Formula, Symmetry, System, Theory, Remark, Result
Mn₂FeGe₃, Cmmm, (001) surface plane, RPBE, "on the Mn2FeGe side of (001), nearest to Mn", barrier to splitting gaseous H2 in RPBE 0.18 eV; transition-state energy for splitting H2 in RPBE 0.18 eV
C5A3 (C5A3), -, -, DFT-HSE06, -, theoretical least direct gap 6.00 eV
InAl2P3, Cc, -, r2SCAN+rVV10, -, density 3.31 g/cm³; energy above competing phases 3 meV/atom; cohesive energy 4.07 eV/atom
B19 WIr, Pmma, (100) surface plane, RPBE, -, adsorption energy of whole N2 in RPBE -0.41 eV
HgSiN₂, Pna2₁, -, DFT-HSE06, -, "least vertical distance from the electrons' band to the next, near its edge, in HSE06, up to 5 eV 2.20 eV"
Na₂ReBr₆ (sodium hexabromorhenate(IV)), R-3, -, DFT-HSE06, -, theoretical band gap 2.8 eV
monoclinic magnesium wolframate, -, -, DD-r2SCANH with spin-orbit coupling, -, excess of the least direct gap over the band gap by DD-r2SCANH 0.07 eV
Ge(CH₅PO₃N₂)₃(HPO₃)(NH₂)₂, P1, -, HSE06+D3, -, energy of formation -0.9 eV/atom